First-principles data

## carbon-doped 2H-MoTe<sub>2</sub> (P63/mmc) at a doping level of 5.4×10²⁰ atoms/cm³ (2.08% Te-site substitution), ordered uncharged dopants in a bulk layered crystal, r2SCAN+rVV10-optimized lattice of the undoped material, spin-orbit effects ignored
r2SCAN on r2SCAN+rVV10 geometries results
remark: not checked against measurements; other states lie between the host-like edges
calculated gap between occupied and unoccupied bands of the doped supercell at the sampled k-points: 0.721 eV